DFT results

According to TASK, interstitial oxygen near the SiO2/Si(110) heterointerface (7.9 Å into the Si from interface 1, bonded to 2 Si at charge 0) (remark: one site in one model; shallow levels aren't counted) has a stable charge across the gap of Si of 0.00 e. At the r²SCAN ΔSCF level, the N_C–H_i pair in diamond (carbon) (charge 0, atom: C with 1 H at 1.04 Å and 3 C at 1.49 Å, 1.0 Å from the defect) (remark: such values missed their lab check) shows an initial-state part of the C 1s shift (relative to the perfect crystal) of -2.48 eV and a final-state (screening) part of the C 1s shift (relative to the perfect crystal) of 0.23 eV.